First-principles data

Compound & Symmetry & Functional & Range-separation parameter [Å⁻¹] \\
\hline
Ga2SnTe & I-42d, tetragonal & a fit to the RPA's screening (on r²SCAN's bands) & 1.13 \\
wurtzite CdS & P63mc & a fit to the RPA's screening (on r²SCAN's bands) & 1.22 \\
La3Ga5ZrO14 & P321 & a fit to the RPA's screening (on r²SCAN's bands) & 1.40 \\
magnesium indium oxide (MgIn2O4) & Imma, orthorhombic & a fit to the RPA's screening (on r²SCAN's bands) & 1.38 \\
Tl2ZrTe3 & P21/m, monoclinic & a fit to the RPA's screening (on r²SCAN's bands) & 1.16 \\
K4Hf5O12 & P-3m1, trigonal & a fit to the RPA's screening (on r²SCAN's bands) & 1.41 \\
BeCN2 & I-4m2, tetragonal & a fit to the RPA's screening (on r²SCAN's bands) & 1.41 \\
Ba2Si5N8 & Pmn21, orthorhombic & a fit to the RPA's screening (on r²SCAN's bands) & 1.40 \\
Ga8Te12S3 & C2/c, monoclinic & a fit to the RPA's screening (on r²SCAN's bands) & 1.16 \\
In4Sb2S9 & P21/m, monoclinic & a fit to the RPA's screening (on r²SCAN's bands) & 1.24 \\
AgCd2AlSe4 & I-42m, tetragonal & a fit to the RPA's screening (on r²SCAN's bands) & 1.19 \\
Na3TlAg2O6 & C2/m, monoclinic & a fit to the RPA's screening (on r²SCAN's bands) & 1.31 \\
AgZn2AlTe4 & I-42m, tetragonal & a fit to the RPA's screening (on r²SCAN's bands) & 1.17 \\
MgCdZn2Te4 & I-42m & a fit to the RPA's screening (on r²SCAN's bands) & 1.14 \\
ordered Cd0.8Zn0.2Te & R3m, rhombohedral & a fit to the RPA's screening (on r²SCAN's bands) & 1.13 \\
ordered Ga0.75Al0.25N & Cm, monoclinic & a fit to the RPA's screening (on r²SCAN's bands) & 1.42 \\
wolframite-type scandium niobate & P2/c, monoclinic & a fit to the RPA's screening (on r²SCAN's bands) & 1.45 \\
magnesium thiogallate (MgGa2S4) & Imma, orthorhombic & a fit to the RPA's screening (on r²SCAN's bands) & 1.28 \\
LiNdO2 & P21/c, monoclinic & a fit to the RPA's screening (on r²SCAN's bands) & 1.36 \\
BeGeAs2 & I-42d, tetragonal & a fit to the RPA's screening (on r²SCAN's bands) & 1.23 \\
BaZn2O3 & Cmc21, orthorhombic & a fit to the RPA's screening (on r²SCAN's bands) & 1.36 \\
Sr2Ga2O5 & Pbca, orthorhombic & a fit to the RPA's screening (on r²SCAN's bands) & 1.37 \\
AgCd2AlO4 & Pmn21, orthorhombic & a fit to the RPA's screening (on r²SCAN's bands) & 1.34 \\
Na6ZnS4 & P63mc, hexagonal & a fit to the RPA's screening (on r²SCAN's bands) & 1.15 \\